Calculated properties

crystal	space group	system	functional	result
Cd₂ZnSTe₂	Imm2	+2% biaxial strain in the (001) plane	Stillinger-Weber (force field)	strain-induced change in total energy 4.750 meV atom⁻¹; average in-plane normal stress (+ tensile, − compressive) 1.338 GPa
Ti₂SiO₆	C2	-3% uniaxial strain along [001]	rigid-ion Morse (force field)	strain-induced change in total energy 1.697 meV atom⁻¹; uniaxial tensile stress (negative in compression) -1.121 GPa